Simulation summary

Q: What does PBE+U give for CaCdFe4O8 in R3m (on the lattice of CaZnFe4O8)?
A: The maximum spin magnetic moment on a single atom is 4.088 μ_B.

Q: What does r²SCAN give for CaLaNi2O6 in Fm-3m?
A: The maximum spin magnetic moment on a single atom is 0.672 μ_B.

Task: estimate the r²SCAN result for CdMn3Te4 in P-3m1.
Answer: maximum spin magnetic moment on a single atom 4.221 μ_B

Task: estimate the r²SCAN result for Ni2Zn2Ta2O9 in P-3c1, #165.
Answer: maximum spin magnetic moment on a single atom 1.690 μ_B